First-principles data

r²SCAN run on La₅Th₃Ge₆ [R3, No. 146], (011̄2) slab finished: E_surf = 1.06 J/m²
PBEsol run on Ta₄CN₃ [P6₃/mmc, No. 194], (101̄4) slab finished: work function Φ = 3.91 eV
r²SCAN run on CaMgZnAs₂ [P3m1, No. 156], (0001) slab finished: E_surf = 0.65 J/m²
r²SCAN run on Rb₂TiO₃ [C2/m, No. 12] finished: formation energy per atom = -2.56 eV atom⁻¹
r²SCAN run on NaCa3Si8 [R-3m], (04-45) surface (remark: on (04−45), with the saddle 0.69 eV below the gas) finished: H₂O dissociation barrier starting from the gas-phase molecule at the r2SCAN level = 0.00 eV
r²SCAN run on Ti₅NiCd₂ [P4mm, No. 99] finished: bulk elastic modulus = 107 GPa
G0W0 with spin-orbit coupling run on AsO₂ [C2/c, No. 15] finished: calculated electronic band gap = 4.22 eV
HSE06 run on BaO₂ [Pa3̄, No. 205] finished: calculated direct band gap = 4.42 eV
HSE06, as a correction to r²SCAN+rVV10 run on Lu₂HgSe₂S₂ [R3̄m, No. 166], (0001) slab (remark: the crystal distorts in a learned potential) finished: HSE06 ionisation potential (IP) for the lowest-energy facet = 7.27 eV, HSE06 electron affinity = 5.18 eV
HSEsol run on α-quartz GeO2 [P3121] finished: net magnetic moment μ = 0.00 μB/atom
HSE06 run on NaSn₂O₃(OH)₃ [Cm, No. 8] finished: calculated direct band gap = 4.58 eV
r²SCAN+rVV10 run on RbSi₁₁P₃ [P2/m, No. 10] finished: formation energy per atom = -0.14 eV atom⁻¹
r²SCAN+U run on Na₂Ni₂Mo₃O₁₂ [Pna2₁, No. 33] (remark: the magnetic order is undecided) finished: E(lowest non-FM order) − E(FM) = -2 meV per magnetic atom
r²SCAN run on RhPt [R3̄m, No. 166] finished: net magnetic moment μ = 0.00 μB/atom
r²SCAN run on MoSn₁₅Ge₈Si₇As [P1, No. 1] finished: formation energy per atom = 0.17 eV atom⁻¹
PBEsol run on Si₅O₄N₄ [Pmc2₁, No. 26] finished: formation energy per atom = -1.99 eV atom⁻¹
r²SCAN+rVV10 run on LiBiO₂(OH)₂ [P2₁/c, No. 14] finished: net magnetic moment μ = 0.00 μB/atom
r²SCAN run on Sr₁₀As₂Se₇ [P2₁/c, No. 14] finished: bulk elastic modulus = 41 GPa
r²SCAN (on a learned potential's structures, which DFT didn't relax again where its forces were small, with any size correction from that potential's own relaxations) run on Gd2Sn2O7 [Fd-3m], ion: Cu, by: interstitial, directions: 1 finished: interstitial Cu migration barrier along the lowest-energy path = 1.51 eV
r²SCAN run on C15 HfCo₂ [Fd3̄m, No. 227], (211) slab finished: work function Φ = 4.14 eV
r²SCAN run on NaHf₄Sn₂B₆ [P3̄m1, No. 164] finished: crystallographic density Dx = 9.58 g/cm³, formation energy ΔEcp relative to the most competing phases = 41 meV/atom, cohesive energy Ec = 6.21 eV atom⁻¹, N(EF) = 0.13 per eV per atom
r²SCAN run on CsTh₅Rh₁₆Ge₁₀As₄ [P4/mmm, No. 123] finished: bulk elastic modulus = 111 GPa
r²SCAN run on TiFe [Pm3̄m, No. 221], (211) slab, non-spin-polarized finished: work function Φ = 3.53 eV
r²SCAN run on Nb₂Ni₃Si [P2₁/m, No. 11] finished: shear modulus = 90 GPa, Young's modulus of elasticity = 238 GPa